| compound | space group | functional | formation energy [eV/atom] |
|---|---|---|---|
| LaBiTe2 | P4/mmm | r2SCAN+rVV10 | -0.93 |
| BaAg2Zn | R-3m | DFT-r2SCAN | -0.22 |
| SrPdAs$_{2}$ | Pmmm | r2SCAN+rVV10 | -0.79 |
| Na$_{3}$LiBe$_{2}$F$_{8}$ | P2$_{1}$/c | DFT-r2SCAN | -3.27 |
| CsSnF3 | R3c | rev-vdW-DF2 | -2.61 |
| YNbN$_{2}$ | P6$_{3}$/mmc | DFT-r2SCAN | -1.65 |
| HfCrAl$_{6}$ | Cmmm | DFT-PBE | -0.20 |
| Cs$_{3}$PdH$_{3}$ | P4/mmm | r2SCAN+rVV10 | -0.27 |